{"formula": "CuRh₁₄Fe", "sg": "Amm2", "xc": "DFT-r2SCAN", "Bader partial charge averaged over Fe sites [e]": 0.76, "Bader partial charge averaged over Rh sites [e]": -0.07, "Bader partial charge averaged over Cu sites [e]": 0.19}
{"formula": "PtIrRh₄Ni₂", "sg": "P4/mmm", "xc": "DFT-r2SCAN", "number of 3d electrons per nickel atom in filled states": 8.7, "Ni 3d-band center vs. E_F (occupied states) [eV]": -2.17, "number of 4d electrons per rhodium atom in filled states": 8.2, "Rh 4d-band center vs. E_F (occupied states) [eV]": -3.06, "number of 5d electrons per iridium atom in filled states": 7.8, "Ir 5d-band center vs. E_F (occupied states) [eV]": -3.65}
{"formula": "TlLa(SO3)2", "sg": "C2/c", "xc": "DFT-r2SCAN", "V_zz(Tl) [×10²¹ V/m²]": -5.11, "η of the EFG at Tl": 0.92, "V_zz(La) [×10²¹ V/m²]": -4.76, "η of the EFG at La": 0.30, "magnitude of the La quadrupole coupling constant [MHz]": 23.7, "highest zero-field quadrupole resonance frequency of the La nuclei [MHz]": 5.04}
{"formula": "InPd₈Ge₂", "sg": "C2/m", "xc": "DFT-r2SCAN", "N(E_F) [per eV per atom]": 0.37}
{"formula": "Cs2TeCl4F2", "sg": "I4/mmm", "xc": "r²SCAN+rVV10", "mean atomic volume [Å³/atom]": 28.9}
{"formula": "CoNiTe₄", "sg": "C2/m", "xc": "r²SCAN+rVV10", "V_zz(Ni) [×10²¹ V/m²]": 1.21, "η of the EFG at Ni": 0.11, "magnitude of the Ni quadrupole coupling constant [MHz]": 4.75, "highest zero-field quadrupole resonance frequency of the Ni nuclei [MHz]": 2.38, "V_zz(Co) [×10²¹ V/m²]": 2.20, "η of the EFG at Co": 0.19}
{"formula": "Sc8CoGa3", "sg": "P63mc", "xc": "DFT-r2SCAN", "interband ε_2 at 3 eV": 13, "interband ε_2 at 5 eV": 6.6}
{"formula": "ReRbH₂Cl₈", "sg": "P1̄", "xc": "r²SCAN+rVV10", "number of 3p electrons per chlorine atom in filled states": 5.3, "mean energy of the filled chlorine 3p states measured from the valence band edge [eV]": -2.81}
{"formula": "NpAuN", "sg": "P4/nmm", "xc": "DFT-r2SCAN", "absorption cross section per unit volume of a small sphere in water from 400 to 700 nm [μm²/μm³]": 16, "absorption cross section per unit volume of a small sphere in water from 700 to 1350 nm [μm²/μm³]": 4.4}
{"formula": "Zr₂MgY", "sg": "P4mm", "xc": "DFT-r2SCAN", "Zr–Zr nearest-neighbor distance [angstrom]": 3.15, "shortest Mg–Zr bond length [angstrom]": 3.26, "Y–Y nearest-neighbor distance [angstrom]": 3.26}
{"formula": "TiK₂RbCl₆", "sg": "P1", "xc": "r²SCAN+U+rVV10", "E_f [eV/atom]": -2.10}
{"formula": "Tl3Pb2NpTe6", "sg": "C2/m", "xc": "r²SCAN+rVV10", "Bader partial charge averaged over Tl sites [e]": 0.47, "Bader partial charge averaged over Pb sites [e]": 0.75, "Bader partial charge averaged over Np sites [e]": 1.65, "Bader partial charge averaged over Te sites [e]": -0.76}
{"formula": "Co₃Y₄Ge₈", "sg": "Pmm2", "xc": "DFT-r2SCAN", "free-carrier plasma frequency [eV]": 3.79, "root mean square (RMS) electron velocity on the Fermi surface [×10⁵ m/s]": 4.60, "bulk resistivity × electron mean free path [×10⁻¹⁶ Ω m²]": 16.6, "minimum plasma energy ħω_p [eV]": 1.50, "largest principal plasma frequency [eV]": 4.79, "electrical resistivity times electron mean free path (ρ·λ) for transport along the best axis [×10⁻¹⁶ Ω m²]": 10.6}
{"formula": "Cu6MgOF11", "sg": "P1", "xc": "r²SCAN+U", "calculated band gap E_g [eV]": 0.86}
{"formula": "NiZrH₃", "sg": "Cmcm", "xc": "DFT-r2SCAN", "Bader partial charge averaged over Zr sites [e]": 1.84, "Bader partial charge averaged over Ni sites [e]": -0.29, "Bader partial charge averaged over H sites [e]": -0.52}
{"formula": "GaIn₃Au₄Sr₂", "sg": "P4̄m2", "xc": "DFT-r2SCAN", "CIE L*": 88, "CIELAB red-green coordinate a*": -1, "colour coordinate b*": 5, "chroma in the CIE L*a*b* colour space": 5}